Compound; System; Functional; Remark; Initial-state chemical shift of the O 1s binding energy from its mean in the defect-free film [eV]; ΔEB(O 1s, initial state) with respect to the same site in the defect-free cell [eV]
amorphous InGaZnO4 with a low mass density of 4.75 g cm⁻³; "O atom (bonded to 2 In and 2 Zn; 3.54 Å from the defect) at an O vacancy holding one H (charge -1; as H on metal; the missing O was bonded to 1 In, 1 Ga and 1 Zn; nearest metals In at 1.7 Å, Zn at 1.8 Å, Ga at 2.3 Å, In at 3.7 Å and In at 4.2 Å)"; r2SCAN; "not checked against measurements; a learned potential made the glass; metals trap two of the electrons, and in HSE06 such forms are almost never as stable as charge +1; without the cell's charged background, about 0.2 eV higher per unit of positive charge; with the core hole its sign may differ"; 0.03; -0.26